crystal & space group & system & method & IP [eV] \\
\hline
magnesium tetraphosphide & P21/c & (010) surface, top layer P, then P, from the bulk band edges & DFT (r2SCAN) & 5.2 \\
RbCON4H & P-1 & (011) surface, top layer N, then N and N, from the bulk band edges & DFT (r2SCAN) & 6.2 \\
Bi2SnTe4 & R-3m & (10-17) surface, top layer a half-occupied layer of Bi2SnTe2, then Te, from the bulk band edges & r2SCAN+rVV10 & 4.8 \\
ordered ZnSe0.2S0.8 & I-4m2 & (001) surface, top layer a half-occupied layer of Zn, then Se, from the bulk band edges & hybrid DFT (HSE06) & 6.0 \\
BiIn2GaS6 & P21/m & (10-1) surface, top layer S (out of InS), then In (out of InS) and S, from the bulk band edges & r2SCAN+rVV10 & 6.5 \\
Ba2Gd2O5 & P4mm & (100) surface, top layer Gd2O3, then Ba2O2, from the bulk band edges & DFT (r2SCAN) & 4.0 \\
calcium diazide & Fddd & (010) surface, top layer 2 N, then CaN2, from the bulk band edges & hybrid DFT (HSE06) & 6.9 \\
scandium sesquiselenide & C2/m & (10-1) surface, top layer Sc2Se3, then Sc2Se3, from the bulk band edges & DFT (r2SCAN) & 5.5 \\
9R-caesium nickel fluoride & - & (01-12) surface, top layer a half-occupied layer of F, then Cs, from the bulk band edges & r2SCAN+U & 6.7 \\
AlCrSe3 & Cmc21 & (010) surface, top layer Se, then Se and Al, from the bulk band edges & r2SCAN+rVV10 & 6.0 \\
Ga3BN4 & Cm & (010) surface, top layer Ga3BN4, then Ga3BN4, from the bulk band edges & DFT (r2SCAN) & 5.5 \\
Mg2CoCr3S8 & R-3m & (01-12) surface, ending in half a plane of Cr over 2 S, from the bulk band edges & hybrid DFT (HSE06) & 6.8 \\